DFT results

Hf(OtBu)4 adsorbed on hydroxylated monoclinic HfO2(-111), with 2.3 terminal OH and 2.3 bridging OH per nm², 0.57 intact molecules per nm² by r²SCAN+rVV10 => net Bader charge on the adsorbate 0.04 e, vacuum level shift on adsorption -0.67 eV
TiBr4 adsorbed on fluorinated α-Al2O3(0001), with 15.3 bridging F per nm², coverage 0.73 per nm², intact by r²SCAN+rVV10 => net Bader charge on the adsorbate 0.04 e, vacuum level shift on adsorption 0.03 eV
NMe3 adsorbed on α-quartz SiO2(0001) with 9.7 geminal silanols per nm², 0.70 intact molecules per nm² by r²SCAN+rVV10 => net Bader charge on the adsorbate 0.14 e, vacuum level shift on adsorption -0.81 eV
AlH2(N(CH3)3) adsorbed on Ir(111) by rev-vdW-DF2 => net Bader charge on the adsorbate 1.62 e, work function change on adsorption (one adsorbate per 1.03 nm²) -2.71 eV, highest harmonic wavenumber of the adsorbate 3044 cm-1
CH3C(N)CH2O adsorbed on Cu(111) by rev-vdW-DF2 => net Bader charge on the adsorbate -1.02 e, work function change on adsorption (one adsorbate per 0.9 nm²) -0.98 eV, highest harmonic wavenumber of the adsorbate 3037 cm-1
C2 adsorbed on W(110) by rev-vdW-DF2 => net Bader charge on the adsorbate -1.57 e, work function change on adsorption (one adsorbate per 1.14 nm²) 0.09 eV, highest harmonic wavenumber of the adsorbate 1338 cm-1
adsorbed COH on Sc–Si-terminated ScSi(010) (lattice constants ordered c < a < b) by rev-vdW-DF2 (remark: the program warned about an electronic state; some starts fell apart, so it may be short-lived) => net Bader charge on the adsorbate -1.94 e, work function change on adsorption (one adsorbate per 1.16 nm²) -0.09 eV, highest harmonic wavenumber of the adsorbate 3659 cm-1
MoCp2 adsorbed on Si-terminated tetragonal MoSi2(112) by rev-vdW-DF2 => net Bader charge on the adsorbate -0.70 e, work function change on adsorption (one adsorbate per 1.65 nm²) -0.44 eV, highest harmonic wavenumber of the adsorbate 3144 cm-1
adsorbed SiHN(CH$_{3}$)$_{2}$ on the Ru/Si-terminated (110) surface of CsCl-type RuSi by rev-vdW-DF2 => net Bader charge on the adsorbate 0.07 e, work function change on adsorption (one adsorbate per 0.97 nm²) -0.96 eV, highest harmonic wavenumber of the adsorbate 3024 cm-1
SiH4 adsorbed on Ni/Si-terminated NiSi(111) precovered with 0.6 iPr-dad per nm², 1.54 nm² cell, iPr-dad: 1,4-diisopropyl-1,4-diazabutadiene by rev-vdW-DF2 => net Bader charge on the adsorbate -0.04 e, work function change on adsorption 0.02 eV, highest harmonic wavenumber of the adsorbate 2175 cm-1
CH$_{2}$ adsorbed on the bare (0001) facet of Ru, 0.99 intact molecules per nm² by r²SCAN+rVV10 => net Bader charge on the adsorbate -0.49 e, work function change on adsorption -0.24 eV, magnitude of the adsorbate's Hirshfeld spin moment 0.00 μB
adsorbed cyclo-C(CH$_{2}$CH$_{3}$)(O)CCCHCHCH on the (321) surface of molybdenum by rev-vdW-DF2 => net Bader charge on the adsorbate -2.25 e, work function change on adsorption (one adsorbate per 1.11 nm²) -0.50 eV, highest harmonic wavenumber of the adsorbate 3051 cm-1
ZrCl$_{4}$ adsorbed on bare rutile-phase SnO$_{2}$(110), 0.78 intact molecules per nm² by r²SCAN+rVV10 (remark: partly dissociated, with a bond stretched by over 18%; at best metastable, as a reacted form is lower in r2SCAN+rVV10) => net Bader charge on the adsorbate 0.09 e, vacuum level shift on adsorption 0.56 eV
Cu(acac) adsorbed on Al-terminated θ-CuAl2(001), acac: acetylacetonate by rev-vdW-DF2 (remark: the surface itself rearranges) => net Bader charge on the adsorbate -3.29 e, work function change on adsorption (one adsorbate per 1.46 nm²) -0.23 eV, highest harmonic wavenumber of the adsorbate 3070 cm-1
Ti(CH3CH(CH3)O)(CH3C(CH3)O) adsorbed on Al-terminated Al3Ti(110) by rev-vdW-DF2 (remark: the program warned about an electronic state) => net Bader charge on the adsorbate -1.21 e, work function change on adsorption (one adsorbate per 1.4 nm²) -0.68 eV, highest harmonic wavenumber of the adsorbate 3016 cm-1
SiMeCl3 adsorbed on bare Si(100), with buckled dimers (p(2×2)), 0.85 intact molecules per nm² by r²SCAN+rVV10 (remark: at best metastable, as a reacted form is lower in r2SCAN+rVV10) => net Bader charge on the adsorbate -0.02 e, vacuum level shift on adsorption -0.46 eV
SiPh(OMe)3 adsorbed on TiN(111), with a full layer of O in the places of the next N, and H on one O in three, 0.62 intact molecules per nm² by r²SCAN+rVV10 (remark: an idealized termination) => net Bader charge on the adsorbate 0.08 e, work function change on adsorption -0.39 eV
C adatom on Rh(211) precovered with 7.5 O atoms per nm², periodic surface cell of 1.07 square nanometres by rev-vdW-DF2 (remark: the layer rearranges into a higher form than its reference, and a lower one may exist) => net Bader charge on the adsorbate -0.55 e, work function change on adsorption 0.29 eV, highest harmonic wavenumber of the adsorbate 648 cm-1
Al(C$_{2}$H$_{5}$)Cl adsorbate on the Al/Co-terminated CoAl(110) facet by rev-vdW-DF2 => net Bader charge on the adsorbate 0.51 e, work function change on adsorption (one adsorbate per 0.91 nm²) -0.26 eV, highest harmonic wavenumber of the adsorbate 2978 cm-1
Al(NMe2)3 adsorbed on bare Co(0001), coverage 0.68 per nm², intact by r²SCAN+rVV10 => net Bader charge on the adsorbate 0.19 e, work function change on adsorption -0.94 eV, magnitude of the adsorbate's Hirshfeld spin moment 0.10 μB
CH$_{2}$NH$_{2}$ adsorbate on the Al/Sc-terminated Al$_{3}$Sc(111) facet by rev-vdW-DF2 => net Bader charge on the adsorbate -0.65 e, work function change on adsorption (one adsorbate per 1.16 nm²) -0.65 eV, highest harmonic wavenumber of the adsorbate 3472 cm-1
HCl adsorbed on Al-terminated RuAl(100) precovered with 20.5 O per nm², 1.07 nm² cell by rev-vdW-DF2 (remark: the surface itself rearranges; the layer has a lower arrangement that the search missed; may include a further rebuilding of the surface) => net Bader charge on the adsorbate -0.02 e, work function change on adsorption 0.16 eV, highest harmonic wavenumber of the adsorbate 2393 cm-1
acetic acid adsorbed on bare AlN(10-10), coverage 1.08 per nm², intact by r²SCAN+rVV10 (remark: at best metastable, as a reacted form is lower in r2SCAN+rVV10) => net Bader charge on the adsorbate -0.58 e, vacuum level shift on adsorption 0.70 eV
NH3 adsorbed on fluorinated anatase TiO2(001), with 4.7 terminal F per nm², 0.78 intact molecules per nm² by r²SCAN+rVV10 (remark: the real surface's reconstruction is left out) => net Bader charge on the adsorbate 0.15 e, vacuum level shift on adsorption -0.87 eV